Calculated properties

[r²SCAN] BaGa2Rh2 (space group Fddd, #70): interband part of Im ε(ω) at a photon energy of 3 eV = 9.8, interband part of Im ε(ω) at a photon energy of 5 eV = 5.0